Computed values

Formula, Space group, Case, Functional, Remark, Result
β-gallium sesquioxide, C2/m, "O-site As (As_O), charge +2, spin 1/2, on the O site with 3 Ga at a mean 1.91 Å, about C1 symmetry, nucleus: Ga with 3 O at 1.80 to 1.84 Å and 1 As at 2.31 Å, 2.31 Å from the atom with the most spin", r2SCAN on HSE06 geometries, this charge is never the stable one, e²qQ/h for ⁶⁹Ga 20.7 MHz; Voronoi spin population of the atom 0.004 electrons
electron-impact ion-pair formation from gas-phase RuCl3 giving RuCl2⁺ and Cl⁻, -, -, PBE0-D3(BJ)//ωB97X-D3(BJ), not checked against measurements, thermochemical threshold at 0 K 8.57 eV
the gas-phase ligand exchange WOCl4 + Al(CH3)3 → WO(CH3)Cl3 + Al(CH3)2Cl, -, -, ωB97X-D3(BJ), -, "entropy change at 298 K and 1 bar from the separated reactants to the singlet activated complex of step 2 of 2 -184.2 J/(mol K); ΔZPVE (TS minus isolated reactants, singlet PES, step 2 of 2) 8.4 kJ/mol"
amorphous 1:1:4 indium-gallium-zinc oxide, -, "In atom (neighbours O at 2.08, 2.09, 2.13, 2.15 and 2.15 Å; nearest metal Zn at 2.88 Å; 4.83 Å from the defect) at an O vacancy (charge +1; the missing O was bonded to 1 In and 2 Zn; nearest metals Zn at 1.6 Å, Zn at 1.7 Å, Zn at 2.7 Å, In at 3.0 Å and In at 3.1 Å)", LAK on r2SCAN geometries, not checked against measurements; a learned potential made the glass; it may ionize in a larger cell; the isotropic part lacks core polarization; this form is never the stable one in HSE06, isotropic hyperfine constant A_iso of ¹¹⁵In 47.8 MHz; ¹¹⁵In A-tensor principal value (smallest by absolute value) 46.9 MHz; ¹¹⁵In A-tensor principal value (middle by absolute value) 47.2 MHz; strongest principal hyperfine coupling to the indium-115 nucleus 49.5 MHz